Computed values

Task: estimate the r2SCAN-L result for TaW$_2$Sn (Ama2).
Answer: V/N 17.4 Å^3/atom

Task: estimate the DFT-HSE06 result for the (010) surface of Cd5S2SeTe2 (Cm) (4.3 Å film).
Answer: IP 6.20 eV